Calculated properties

Within HSE06, Y₆SiTe₃S₂ (space group C2/m) is found to have a calculated bandgap of 0.0 eV.
W substituting for Mg in MgGeAs2 (space group I-42d) (1 in 10) was studied in HSE06, where its calculated largest gap near EF equals 0.827 eV and its calculated HOMO-LUMO gap equals 0.827 eV.
Within BEEF-vdW, substitutional lutetium on the lanthanum site in Ta₂LaN₄ (space group Cmcm) (1 in 6) (remark: doubtful: it includes the strain energy of another functional's geometry) is found to have a substitution energy E_sub of -0.1 eV.
Within SevenNet-0 (machine-learned potential), a neutral Al vacancy (site 2 of 3) in GaAl7As4Sb4 (space group R3) (32-atom cell, from the pure elements) is found to have a formation energy of 1.0 eV.
Within r²SCAN+D3(BJ)-ATM+SOC, substitutional tantalum on the hafnium site in Hf₄SiP (space group P4/mcc) (1 in 16) is found to have an electronic DOS in a window of about ±0.4 eV centered on the Fermi energy of 0.392 states/eV per atom.
Within PBEsol, a (112̄0)-oriented Ru₂BaO₆ surface (space group P3̄1m) (7.9 Å film) is found to have a calculated bandgap of 0.0 eV.
Substitutional antimony on the sulfur site in VCu₃S₃Se (space group R3m) (1 in 12) was studied in PBEsol, where its substitution energy E_sub equals 2.3 eV.
Within HISS, a (112̄0)-oriented Na₆AsBi surface (space group P6̄m2) (10.5 Å film) is found to have a valence band maximum below the vacuum level of 3.6 eV.
Substitutional chlorine on the selenium site in ordered ScSe₀.₅S₀.₅ (space group P6₃/mmc) (1 in 8) was studied in HSE06, where its substitution energy E_sub equals 1.2 eV.
Within PBEsol, substitutional gold on the silver site in ZnAgPd₃ (space group C2/m) (1 in 6) is found to have an electronic DOS in a window of about ±0.4 eV centered on the Fermi energy of 0.501 states/eV per atom.
a (110)-oriented GaAu₂Zr surface (space group Fm3̄m) (9.3 Å film) was studied in HISS, where its electronic DOS in a window of about ±0.2 eV centered on the Fermi energy equals 0.533 states/eV per atom.
a (100)-oriented SnGaCu₂La surface (space group P4/nmm) (6.6 Å film) was studied in PBEsol (remark: doubtful: the cells may differ in a second way, such as a distortion that only some of them made, so their differences needn't come from the stated change), where its surface formation energy equals 1.3 J m-2.
Within MS-PBEl, a (001)-oriented Zr₂HfC₃ surface (space group I4/mmm) (13.9 Å film) is found to have an electron work function of 3.7 eV.
Within PBEsol, Mg substituting for Pd in Pd3In7 (space group Im-3m) (1 in 12) is found to have an electronic DOS in a window of about ±0.4 eV centered on the Fermi energy of 0.230 states/eV per atom.
Neutral interstitial hydrogen in ordered AgGa₀.₅Al₀.₅O₂ (space group I4̄) (32-atom cell) was studied in r²SCAN, where its largest displacement of a host atom equals 0.539 Å.
Ag6Sn5 (space group C2/c) was studied in r²SCAN, where its a-axis length equals 12.06 Å, its lattice parameter b equals 7.808 Å and its cell length c equals 10.62 Å.
Within LDA, a (110) film of FeCo5Al4 (about 8 Å thick, with Sn for the outermost Al) is found to have a calculated bandgap of 0.0 eV.
Cd substituting for Mn in MnCo2Ge (space group Fm-3m) (25% Cd) was studied in WC, where its electronic DOS in a window of about ±0.4 eV centered on the Fermi energy equals 0.504 states/eV per atom, its degree of spin polarisation around EF equals 41.63 %, its net spin magnetic moment per cell equals 15.05 μB and its largest on-site spin moment equals 2.778 μB.
ordered BiAsSe₂Te₀.₅S₀.₅ (space group P2/m) was studied in r²SCAN+D3(BJ) (remark: doubtful: it includes the strain energy of another functional's geometry), where its mixing energy relative to BiAsSe₂Te and BiAsSe₂S in the R3̄m structure equals 10.92 meV per atom.
Zr2AuZn (space group P4/mmm) was studied in r²SCAN, where its atomic volume equals 19 Å3/atom.
CuGaInO₄ (space group Cm) was studied in PBEsol, where its optical reflectivity at a wavelength of 589 nm equals 10.74 %, its optical constant n at 589 nm equals 1.846, its imaginary refractive index (589 nm) equals 0.414, its optical constant n at 193 nm equals 2.052 and its imaginary refractive index (193 nm) equals 0.644.
Within PBEsol, KBr₂ (space group C2/m) is found to have an atomic volume of 41 Å3/atom.
Substitutional thallium on the indium site (site 1 of 2) in In₂BaO₄ (space group P2₁/m) (1 in 8) was studied in r²SCAN, where its substitution energy E_sub equals 2.6 eV.
Substitutional germanium on the gallium site (5-fold site) in Ga₂Au₂Sr (space group Cmme) (1 in 12) was studied in GAM (remark: doubtful: it includes the strain energy of another functional's geometry), where its substitution energy E_sub equals 0.2 eV.